DFT results

| formula | system | method | remark | 0 K thermochemical limit for the reaction [eV] |
|---|---|---|---|---|
| gas-phase dissociative electron attachment e⁻ + AlMeI → AlI⁻ + CH3 | - | ωB97M-V//ωB97X-D3(BJ) | not checked against measurements | 1.05 |
| gas-phase ion-pair formation e⁻ + Ga(MeCp)Me → Ga(MeCp)⁺ + CH3⁻ + e⁻ | - | B2GP-PLYP-D3(BJ)//ωB97X-D3(BJ) | not checked against measurements | 8.17 |
| gas-phase dissociative ionization e⁻ + Zn(iPr)2 → Zn(iPr)⁺ + iPr + 2 e⁻ | - | r2SCAN-D4//ωB97X-D3(BJ) | not checked against measurements | 9.08 |
| electron-attachment-induced fragmentation of vapor-phase RhOI into RhO⁻ and neutral I | - | PBE0-D3(BJ)//ωB97X-D3(BJ) | not checked against measurements | 1.02 |
| gas-phase dissociative ionization e⁻ + Rh(MeCp)(CO) → Rh(CO)⁺ + MeCp + 2 e⁻ | - | ωB97M-V//ωB97X-D3(BJ) | not checked against measurements; a ground state's spin is unsure | 10.51 |
| the gas-phase dissociative ionization e⁻ + WOF2 → WF2 + O⁺ + 2 e⁻ | - | r2SCAN-D4//ωB97X-D3(BJ) | not checked against measurements; a ground state's spin is unsure | 21.61 |
| the gas-phase dissociative ionization e⁻ + HfH(NMe2) → Hf(NMe2)⁺ + H + 2 e⁻ | - | ωB97M-V//ωB97X-D3(BJ) | not checked against measurements; the spin-orbit correction may lower a closed shell slightly too much | 8.80 |
| the gas-phase ion-pair formation e⁻ + AsCl2(SMe) → AsCl(SMe)⁺ + Cl⁻ + e⁻ | - | r2SCAN-D4//ωB97X-D3(BJ) | not checked against measurements | 7.19 |
| dissociative ionization of gas-phase HfF(NH2) by electron impact to give Hf(NH2)⁺ + F + 2e⁻ | - | PBE0-D3(BJ)//ωB97X-D3(BJ) | not checked against measurements; the spin-orbit correction may lower a closed shell slightly too much | 12.96 |
| electron-attachment-induced fragmentation of vapor-phase AlH2(NCO) into AlH(NCO)⁻ and neutral H | - | ωB97M-V//ωB97X-D3(BJ) | not checked against measurements | 1.97 |
| gas-phase ion-pair formation e⁻ + AlH(nPr) → Al(nPr)⁺ + H⁻ + e⁻ | - | r2SCAN-D4//ωB97X-D3(BJ) | not checked against measurements | 8.68 |
| the gas-phase dissociative electron attachment e⁻ + NEtMe → C2H5⁻ + NMe | parent molecule: ethylmethylaminyl radical | ωB97M-V//ωB97X-D3(BJ) | not checked against measurements | 3.34 |
| gas-phase ion-pair formation e⁻ + AcOtBu → (CH3)3COC(O)CH2⁺ (rearranged) + H⁻ + e⁻ | parent molecule: tert-butyl acetate | ωB97M-V//ωB97X-D3(BJ) | not checked against measurements | 11.24 |
| the gas-phase dissociative ionization e⁻ + AlEtCl → AlCl + C2H5⁺ + 2 e⁻ | - | CCSD(T)//ωB97X-D3(BJ) | not checked against measurements | 9.29 |
| gas-phase dissociative ionization e⁻ + GeMe2Br2 → GeMeBr2 + CH3⁺ + 2 e⁻ | - | CCSD(T)//ωB97X-D3(BJ) | not checked against measurements | 13.16 |
| gas-phase dissociative electron attachment e⁻ + ZnMe(dmae) → Zn(dmae) + CH3⁻ | dmae: 2-dimethylaminoethoxo | ωB97M-V//ωB97X-D3(BJ) | not checked against measurements | 3.18 |
| gas-phase ion-pair formation e⁻ + AlMe2(AsH3) → AlMe(AsH3)⁺ + CH3⁻ + e⁻ | - | r2SCAN-D4//ωB97X-D3(BJ) | not checked against measurements | 8.87 |
| gas-phase ion-pair dissociation e⁻ + ZrHCl3 → ZrHCl2⁺ + Cl⁻ + e⁻ | - | CCSD(T)//ωB97X-D3(BJ) | not checked against measurements | 9.23 |
| the gas-phase dissociative electron attachment e⁻ + H2Se → SeH + H⁻ | - | r2SCAN-D4//ωB97X-D3(BJ) | not checked against measurements | 2.60 |
| the gas-phase ion-pair formation e⁻ + BEt2 → BEt⁺ (rearranged) + C2H5⁻ + e⁻ | - | ωB97M-V//ωB97X-D3(BJ) | not checked against measurements | 11.76 |
| gas-phase ion-pair formation e⁻ + SiEtF → SiEt⁺ + F⁻ + e⁻ | - | PBE0-D3(BJ)//ωB97X-D3(BJ) | not checked against measurements | 9.68 |
| the gas-phase ion-pair formation e⁻ + TeH(vinyl) → TeH⁻ + C2H3⁺ + e⁻ | - | ωB97M-V//ωB97X-D3(BJ) | not checked against measurements | 9.03 |
| gas-phase ion-pair formation e⁻ + WOCl4(NCMe) → WOCl4⁻ + MeCN⁺ + e⁻ | NCMe: acetonitrile | ωB97M-V//ωB97X-D3(BJ) | not checked against measurements | 8.72 |
| AlO + O⁻ channel of DEA to gaseous AlO2 | - | PBE0-D3(BJ)//ωB97X-D3(BJ) | not checked against measurements | 2.36 |